HfCo<sub>2</sub>Ga<sub>5</sub> [I4/mmm]
functional: DFT (PBEsol)
incompressibility: 137 GPa

Zr<sub>3</sub>Hf<sub>3</sub>Ge<sub>2</sub>P [P-62m]
functional: PET-OMAD-S (machine-learned potential)
incompressibility: 127 GPa

KAgHfS<sub>3</sub> [Cmcm]
functional: PET-OMat-S (machine-learned potential)
incompressibility: 32 GPa

ZrGa<sub>2</sub>Al [I-4m2]
functional: DFT (PBEsol)
incompressibility: 111 GPa

Be<sub>4</sub>Sn<sub>4</sub>P<sub>4</sub>BiSb<sub>3</sub> [P1]
functional: MACE-MPA-0 (machine-learned potential)
incompressibility: 58 GPa

Pt4Au [C2/m]
functional: PET-OMat-S (machine-learned potential)
incompressibility: 219 GPa

Y<sub>8</sub>FeGa<sub>2</sub> [C2/m]
functional: MACE-MPA-0 (machine-learned potential)
incompressibility: 49 GPa

Ce<sub>4</sub>Te<sub>3</sub>SeF<sub>4</sub> [I4mm]
functional: SevenNet-0 (machine-learned potential)
incompressibility: 56 GPa

WMoNbC<sub>3</sub> [Pm]
functional: r2SCAN meta-GGA
incompressibility: 343 GPa

Li<sub>2</sub>SiS<sub>3</sub> [Cmc2<sub>1</sub>]
functional: r2SCAN meta-GGA
incompressibility: 39 GPa

BiAs<sub>3</sub>S<sub>6</sub> [P2<sub>1</sub>/m]
functional: PET-OMAD-S+D3(BJ) (machine-learned potential)
incompressibility: 45 GPa

Ti2Mo3Si3 [Ibam]
functional: MACE-MPA-0 (machine-learned potential)
incompressibility: 224 GPa

Sr2CaCu3O6 [C2/m]
functional: DFT (PBEsol)
incompressibility: 126 GPa

SrPt<sub>2</sub>ZnGe [I-4m2]
functional: PET-OMAD-S (machine-learned potential)
incompressibility: 105 GPa

Cd4MgS3TeSe [Cm]
functional: SevenNet-0 (machine-learned potential)
incompressibility: 45 GPa

Pt<sub>7</sub>ZnCu [P312]
functional: DFT (PBEsol)
incompressibility: 257 GPa

Fe<sub>2</sub>Rh<sub>5</sub>AuAl<sub>4</sub> [I4/mmm]
functional: MACE-MPA-0 (machine-learned potential)
remark: doubtful: it relaxed to a cell whose proportions differ from the given one's by over 8%
incompressibility: 191 GPa

HfTi3C2N2 [R3m]
functional: DFT (PBEsol)
incompressibility: 273 GPa

TiNi<sub>4</sub>Al<sub>5</sub> [P4/mmm]
functional: MEAM (force field)
remark: doubtful: it relaxed to a cell whose proportions differ from the given one's by over 8%
incompressibility: 154 GPa

Y4ScAlO9 [P21/c]
functional: MACE-MPA-0+D3(BJ) (machine-learned potential)
incompressibility: 114 GPa

Ge<sub>4</sub>S<sub>2</sub>SeTe [R3m]
functional: PET-OMat-S (machine-learned potential)
incompressibility: 34 GPa

BaRa3Te4 [Pm-3m]
functional: HSEsol+SOC
incompressibility: 31 GPa

Co<sub>3</sub>OsGa [Cm]
functional: MACE-MPA-0 (machine-learned potential)
incompressibility: 182 GPa

Sn<sub>4</sub>S<sub>7</sub>Te [Pm]
functional: rVV10
incompressibility: 34 GPa